Calculated properties

| Compound | Symmetry | Case | Functional | Remark | Result |
|---|---|---|---|---|---|
| Y6Si2AsTe3 | P-1 | neutral Y vacancy (next to 3 Si and 3 Te), 36-atom cell | HSE06 | - | density of states within about 0.4 eV of the Fermi level 0.181 states/eV per atom |
| Zr₃In₂Al | P4/mmm | - | PBEsol | - | lowest optical phonon at the zone centre (negative if imaginary) 78.28 cm⁻¹ |
| Pd₆CdGa | P-6m2 | - | HSE06 | doubtful: the cell and its end members may not have kept one structure | energy of mixing from Pd3Cd and Pd3Ga in the P63/mmc structure 18.35 meV/atom |
| Ti₆In₂N | Fm-3m | - | PET-OMat-S (machine-learned potential) | - | lowest optical phonon at the zone centre (negative if imaginary) 88.27 cm⁻¹ |
| Sr₂MgS₃ | P-3m1 | neutral vacant Sr site, 24-atom cell, from the pure elements | PBEsol | - | defect formation energy 7.20 eV |
| wurtz-stannite MgCu₂SiS₄ | - | Hf-on-Cu substitution, 1 in 8 | r²SCAN | - | substitution energy 1.69 eV |
| wurtzite GaN | P63mc | Pt substituting for Ga, 1 in 18 | r²SCAN | - | net spin moment of the cell 3 μB; largest spin moment on one atom 1.183 μB |
| Ca₃Au₄Zn₇ | P-1 | neutral vacant Au site (5-fold site), 28-atom cell, from the pure elements | HSE06 | doubtful: it includes the strain energy of another functional's geometry | defect formation energy 1.77 eV |